Computed values

DFT-r2SCAN gives Fe3Co2Pd4Ni3 in #25 a unit-cell edge length a of 3.705 angstrom, a unit cell dimension b of 3.719 angstrom and a c of 10.94 angstrom. r²SCAN+D3(BJ) predicts that Pt6AlIn in Fm-3m has a cell volume per atom of 15 Å^3/atom.